When the band of the Si-O stretch of OH bonded to Si (mixed with the motion of the slab's own bonds; the higher in wavenumber of 2 such; 4 modes per cell) at the reacting site before the step O-H* + O-MoOCl3* → (O)2MoOCl2* + HCl (earlier: MoOCl4 binds at O-H and loses Cl as HCl) on amorphous SiO2 surface with 4.1 OH groups per nm² (1.5 nm² surface cell) is calculated with DFT-PBEsol (remark: not checked against measurements; one small patch, and a learned potential made the glass; rough, from few k-points), the in-plane IR intensity per cell (x + y) is 330 km/mol.